β-Si₃N₄, Si-site C paired with Si-site C, charge +1, Cs symmetry
functional: DFT-r2SCAN
mean C–N distance over 3 neighbors of the defect C with the shorter nearest-N distance: 1.395 Å
length of the C-N bond (the defect's 4th shortest): 1.457 Å
total spin moment m_spin: 1 μB